* KLaHf2O6 (Amm2): PBEsol (remark: doubtful: it includes the strain energy of another functional's geometry) formation energy from the elements -3.3 eV atom⁻¹